formula  space group  case  theory  remark  result
the reaction Ru(C6H6)(chd)* → Ru(C6H6)* + chd* on Al-terminated RuAl(100) precovered with 4.3 C2H5 per nm²  -  1.61 nm² cell, chd: 1,3-cyclohexadiene  rev-vdW-DF2  this method missed its lab check on clean surfaces' barriers; only an estimate, as no saddle converged  intrinsic activation energy of the surface step, from the adsorbed reactant 5.25 eV; energy of the activated complex relative to the reactant in the gas phase 4.73 eV
amorphous In-Ga mixed oxide with a molar In-to-Ga ratio of 1:1  -  In atom (neighbours O at 2.07, 2.07, 2.13, 2.17 and 2.18 Å; nearest metal Ga at 3.14 Å; 2.66 Å from the defect) at interstitial H (charge +1; as a hydroxyl; nearest metals In at 2.7 Å, In at 2.7 Å, In at 2.8 Å, Ga at 3.0 Å and Ga at 3.4 Å)  r2SCAN  not checked against measurements; a learned potential made the glass; without the cell's charged background, about 0.2 eV higher per unit of positive charge; with the core hole its sign may differ  In 1s binding energy shift in the initial-state approximation, relative to the In mean in the pristine film 0.35 eV; initial-state In 1s core-level binding energy shift relative to the same atom in the defect-free structure 0.60 eV
hydroxylated (1̄11) surface of monoclinic HfO₂ with 2.3 terminal OH/nm² and 2.3 bridging OH/nm²  -  band of the O-H stretch of hydrogen-bonded OH bonded to two Hf (one mode per cell) at the reacting site after the step O-H* + RuCp2 → O-Ru(C5H5)* + CpH, 1.3 nm² cell  PBEsol  not checked against measurements; the product may have lower forms; rough, from few k-points  in-plane infrared intensity Ix + Iy per cell 2300 km/mol
the reactant complex of the gas-phase abstraction Al(CH3)2Cl + O → Al(CH2)(CH3)Cl + OH  -  triplet  ωB97M-V//ωB97X-D3(BJ)  not checked against measurements  H − H(separated reactants) at 298 K -144.0 kJ mol⁻¹
RhAl  Pm3̄m, No. 221  Mn diffusion by exchange with a vacancy, on Al's site, paired with a vacancy of Al  PBEsol on r2SCAN geometries  not checked against measurements  Eb(solute–vacancy), with Eb > 0 for attraction -0.07 eV
TiSi₂  Fddd, No. 70  free-standing 0.87 nm thick (111) film, with a the shortest axis and c the longest, 14 atomic layers, both faces Si-terminated and cut 0.28 Å above the next Si layer, with 4.4 N atoms/nm² adsorbed in an ordered layer on the top face, 300 K, current along [10-1]  RPBE on rescaled r2SCAN geometries  not checked against measurements  width-normalized ballistic conductance 4.00 G₀/nm; ballistic conductance per unit cross-sectional area 0.354 ×10¹⁵ S/m²; ballistic conductance per unit area relative to bulk 0.614; relative conductivity σ/σ_bulk (constant-τ approximation, same τ for both) 0.250
La-doped ferroelectric orthorhombic HfO₂ (Pca2_1, 12.5% of cation sites) with charge-compensating vacancies on 3.12% of the O sites and the dopants successively filling adjacent cation planes perpendicular to the a axis  -  stress-free, Hf28La4O62 cell, uniform polarization reversal with oxygen crossing the cation planes, through Pbcm  HSE06 on r2SCAN+rVV10 geometries  not checked against measurements; includes an atom's hop to another site  ΔEsw (switching barrier) 196.0 meV per formula unit
H_i near the interfaces of HfO₂ with a SiO₂ interlayer on Si(110)  -  3.4 Å into the Si from interface 1, the upper (110) face of Si against SiO2, bonded to 2 Si at charge +1, bonded to 1 Si at charge -1  r2SCAN  one site in one model; a metastable level in HSE06; the same calculation in HSE06 missed its lab check  +1/0 trap level above the silicon valence band edge 0.57 eV
alpha-Al₂O₃  R3̄c, No. 167  F–vacancy defect pair (F_O–V_O), net spin 0 μB at charge -1 and 1 μB at charge -2  DD-r2SCAN  the same atoms are lower as another defect  configuration coordinate displacement ΔQ for the -1/-2 transition 1.99 amu^½ Å; largest atomic displacement between the -1 and -2 charge states 0.23 Å
elementary reaction Ta(CH₃)₃(NH₂)Cl₂* + H* → Ta(CH₃)₂(NH₂)Cl₂* + CH₄* on ε-TaN(101̄1) with N termination  -  -  rev-vdW-DF2  this method puts whole depositions too far uphill; a bond is so stretched that an adsorbate may be little more than its pieces; a pose with a barely broken bond is lower  reaction energy relative to isolated adsorbed species, without coadsorbate interactions -1.37 eV
ordered Hf₀.₅Zr₀.₅O₂  Pc, No. 7  La–Y defect pair (La_Hf–Y_Hf), polar orthorhombic phase, Hf and Zr in alternate (001) planes, charge 0, atom: Y with 8 O at 2.10 to 2.60 Å, part of the defect  HSE06 ΔSCF on r2SCAN geometries  such values missed their lab check, which had only other elements  Y 3d core-level binding energy shift relative to substitutional Y on the Hf site in charge state -1 0.26 eV
Ni₂Si  Pnma, No. 62  S trapped at a vacancy of Ni, the lowest of the inequivalent Ni sites, S next to 8 Ni, one Si atom moved from its own site to a site of Ni, including the vacancy's formation, S taken from H2S with release of H2, removed Ni referred to the pure element  PBEsol on rescaled r2SCAN geometries  not checked against measurements  energy of solution ΔE_sol (ZPE not included) 3.15 eV; impurity solution energy after r2SCAN zero-point correction 3.07 eV
gaseous Mg(SH)  -  name: (sulfanyl)magnesium  binary-encounter-Bethe (BEB) theory on G0W0 levels//ωB97X-D3(BJ)  not checked against measurements  kiz (Maxwellian, Te = 2 eV) 1e-15 m³/s; kiz (Maxwellian, Te = 3 eV) 5.4e-15 m³/s; kiz (Maxwellian, Te = 5 eV) 2.4e-14 m³/s; kiz (Maxwellian, Te = 10 eV) 8.9e-14 m³/s
alpha-quartz SiO2  P3221  Al on Si's site next to S on O's site, charge 0, spin 1/2, about C1 symmetry, nucleus: O with 2 Si at 1.61 to 1.62 Å, 3.36 Å from the atom with the most spin  HSE06  -  PAW-sphere p spin population of the atom 0.006 electrons
titanium interstitial in amorphous NbN  -  relaxed from the largest voids, mean over sites  r2SCAN  this method missed its lab check; a learned potential made the glass; some hops end in hardly any well; an estimate, as the glass settled further at some sites; the glass settled further at some sites; single hops understate the barrier to diffusion  E_sol(TS) of the lowest-barrier hop, ref. bulk Ti 0.09 eV
a-InGaZnO₄ model prepared by cooling at 270 K/ps  -  O atom (neighbours Ga at 1.86 Å (which has 4 O), Zn at 2.01 Å (4 O), Zn at 2.06 Å (4 O), In at 2.43 Å (4 O); 5.17 Å from the defect) at an O vacancy holding one H (charge 0; as H on metal; the missing O was bonded to 2 In and 2 Zn; nearest metals Zn at 1.7 Å, Zn at 1.8 Å, Ga at 2.7 Å, In at 2.7 Å and Ga at 3.3 Å)  HSE06 on r2SCAN geometries  not checked against measurements; a learned potential made the glass; it may ionize in a larger cell; this form is never the stable one in HSE06  ¹⁷O Fermi contact term -105 MHz; principal ¹⁷O hyperfine coupling constant of smallest magnitude -93.0 MHz; ¹⁷O hyperfine coupling Ayy (intermediate-magnitude principal value) -93.0 MHz; principal value of A(¹⁷O) with the largest magnitude -129 MHz
β-Ga₂O₃ (010) surface without adsorbates  -  C atom (in C4F5; bonded to F and C, and to O of the surface) of reacted hexafluorobutadiene (split into F (on Ga) and C4F5 (on Ga and O)), coverage 0.73 per nm²  r2SCAN on r2SCAN+rVV10 geometries  the surface is metastable, as it has a lower form; other products may be lower  Bader charge on C in the ground state 1.64 e
acid dissociation [Fe(C₂H₇O₇P₂)(H₂O)₅]⁺(aq) ⇌ [Fe(C₂H₆O₇P₂)(H₂O)₄](aq) + H₂O + H⁺(aq)  -  ligand, in any protonation state: 1-hydroxyethane-1,1-diphosphonate  ωB97M-V/SMD//B3LYP-D4 with no outer waters and a literature proton hydration energy  this method missed its lab check; the method's mean absolute error on like measurements is 4.1 log units  −log₁₀ Ka (T = 25 °C) -4.6; standard Gibbs free energy of reaction at 25 °C -26.3 kJ mol⁻¹
monolayer WSe₂  -  one impact of a neutral 25 eV H atom, incident along the normal, on a line that passes 0.51 Å from Se at the top and 1.48 Å from W 1.7 Å below the top, slab at 0 K  r2SCAN molecular dynamics  not checked against measurements; the pseudopotentials make the closest collision's repulsion too low; one trajectory, not a mean  number of unhealed bond breaks in the slab 0.00
otherwise H-covered Si(001)-(2×1) with SB steps (rebonded)  -  reaction SiH2Cl2(g) → SiH2Cl* + Cl* (dissociative adsorption) at two neighbouring rebonded atoms at a step's foot (bare Si and bare Si), 4.73 nm² cell  rev-vdW-DF2//r2SCAN+rVV10  r2SCAN+rVV10 missed its lab check on barriers; a lower path may exist  activation energy from the adsorbed state -0.04 eV; saddle-point energy relative to the separated reactants -0.42 eV; activation energy of the reverse reaction 2.15 eV; Ea,overall (largest energy increase from any state to a later one) 0.00 eV
amorphous oxide with a metal composition of In:Ga:Zn = 2:3:1  -  H atom (neighbours In at 1.90 Å (which has 5 O), In at 1.97 Å (6 O); nearest O at 2.48 and 2.53 Å) at interstitial H (charge -1; as H on metal; nearest metals In at 1.9 Å, In at 2.0 Å, Ga at 3.0 Å, Ga at 3.2 Å and In at 3.4 Å)  LAK on r2SCAN geometries  such values missed their lab check, which had only other elements; a learned potential made the glass; the structure isn't a minimum in HSE06; usually not the lowest form at this charge  C_Q (e²qQ/h) of ²H 0.041 MHz; quadrupolar asymmetry parameter ηQ 0.65
amorphous In-Ga-Zn oxide (In:Ga:Zn = 2:1:3)  -  O atom (bonded to 1 In and 2 Ga at 1.82 to 2.15 Å), defect-free, quenched sample 6  LAK on r2SCAN geometries  such values missed their lab check; a learned potential made the glass; the sign means little, as η is near 1  NQCC C_Q for ¹⁷O -4.30 MHz
gas-phase reaction MoCp2 + B(OH)(OSiH3)2 → MoH(OB(OSiH3)2)Cp2  -  second reactant: a molecular model of boron's hydroxyl; surface modeled: silica  ωB97X-D3(BJ)  -  ΔS‡(298 K, 1 bar) relative to separated reactants on the singlet surface -202.6 J/(mol K); zero-point energy correction to the activation enthalpy from separated reactants (singlet pathway) -2.4 kJ mol⁻¹
amorphous In-Ga mixed oxide with a molar In-to-Ga ratio of 2:1  -  O atom (bonded to 3 In and 1 Ga at 1.89 to 2.36 Å), defect-free, quenched sample 8  LAK on r2SCAN geometries  such values missed their lab check; a learned potential made the glass  NQCC C_Q for ¹⁷O -2.38 MHz
c-BN  -  C–Si defect pair (C_B–Si_B), charge 0, Cs symmetry, atom: the defect's C, with 3 N and 1 Si as neighbours  RPBE at r2SCAN's lattice  -  Einstein frequency along the stiffest axis (all other atoms fixed) 979 1/cm
amorphous In-Zn mixed oxide with a molar In-to-Zn ratio of 1:3  -  Zn atom (bonded to 4 O; 3.99 Å from the defect) (the lower in coupling of 2 such) at an O vacancy with one H 3.9 Å away (charge -1; as H on metal; the missing O was bonded to 1 In and 3 Zn; the metals nearest to the vacant site are Zn at 1.5 Å, Zn at 1.7 Å, Zn at 1.8 Å, Zn at 2.6 Å and Zn at 2.9 Å)  r2SCAN  such values missed their lab check; a learned potential made the glass; metals trap two of the electrons, and in HSE06 such forms are almost never as stable as charge +1  ⁶⁷Zn quadrupolar coupling constant C_Q -20.6 MHz; quadrupolar asymmetry parameter ηQ 0.87
SiO2 on 4H-SiC(11-20)  -  Si atom (bonded to 2 O at 1.62 to 1.84 Å and 2 C at 1.85 to 1.87 Å; 1.9 Å from the defect's centre; 0.7 Å into the 4H-SiC from the interface) at a C vacancy (charge +2; 0.8 Å into the 4H-SiC from the interface) in a stack  r2SCAN ΔSCF on HSE06 geometries  atoms' shifts narrowly missed their lab check; one small model of the interface; atoms move off their sites; the frozen core made Si's shifts 12% too large in test molecules  change in the same atom's Si 2p binding energy on introducing the defect 2.18 eV
amorphous oxide with a metal composition of In:Ga:Zn = 4:1:1  -  O atom (bonded to 2 In and 1 Ga at 1.84 to 2.17 Å) (the higher in coupling of 2 such), defect-free, quenched sample 6  LAK on r2SCAN geometries  such values missed their lab check; a learned potential made the glass  NQCC C_Q for ¹⁷O 5.48 MHz
amorphous Ga-Zn mixed oxide with a molar Ga-to-Zn ratio of 5:1  -  O atom (bonded to 3 Ga at 1.84 to 1.90 Å), defect-free, quenched sample 5  r2SCAN with semicore states  such values missed their lab check; a learned potential made the glass  NQCC C_Q for ¹⁷O 5.84 MHz
Cl substituting for Mo at the coincidence interface of tetragonal MoSi2(110) with Ru(0001)  -  one solute atom per 1.24 nm², matched at 7:19 surface cells, rotated by 4.2°, Ru strained by 1.6% and 1.3%  r2SCAN  not checked against measurements; an idealized interface, with no sites tried inside the Ru; the conductor would break within itself first  energy to segregate from a substitutional site in bulk MoSi₂ to the Ru fracture surface (negative if bound) -7.60 eV
InMe3 adsorbed on bare tetragonal W2N(001), of the β-Mo2N type  -  coverage 0.68 per nm², reacted: split into InCH3 (on W) and 2 × CH3 (on W), 2 In-C bonds opened  r2SCAN+rVV10  the surface is metastable, as it has a lower form  total Bader charge of the atoms originally in the adsorbate -0.95 e; change in surface work function due to the adsorbate 0.23 eV
Al(CH₃CH(CH₂)CH₃)Cl₂ adsorbate on Ni₂Al₃(101̄1) with Al termination  -  -  RPBE//rev-vdW-DF2  the same calculation in rev-vdW-DF2 missed its lab check  adsorption energy, with more negative values meaning stronger binding -1.48 eV; E_f (vs. Al(s), CH₄(g), HCl(g), H₂(g)) -0.42 eV